HfF4 on Si-terminated HfSi(210) (b < c < a setting) by detailed balance with unit sticking on rev-vdW-DF2 (remark: this method missed its lab check on binding energies) => log10 of the rate constant for desorption in s⁻¹ at 200 °C -6.0, log10 of the rate constant for desorption in s⁻¹ at 300 °C -2.0, log10 of the rate constant for desorption in s⁻¹ at 400 °C 0.8